First-principles data

Formula & Case & Functional & Remark & IR intensity per cell with the field normal to the surface [km/mol] \\
\hline
amorphous SiO2 surface with 4.1 OH groups per nm² & band of the Si-O stretch of OH bonded to Si (the lower in wavenumber of 2 such; one mode per cell) at the reacting site before the step O-H* + O-Hf(NEtMe)3* → (O)2Hf(NEtMe)2* + HNEtMe (earlier: Hf(NEtMe)4 binds at O-H and loses NEtMe as HNEtMe), 1.5 nm² supercell & rev-vdW-DF2 & not checked against measurements; one small patch, and a learned potential made the glass; less sure, as it couples to atoms that were held & 7.3 \\